- Co2NiSc4Zn in R-3m, ε_[1-100] = +4.5%, uniaxial: DFT-HSE06 theoretical band gap 0.0 eV
- F3P in Ama2: GW (G0W0 from r²SCAN) theoretical band gap 10.3 eV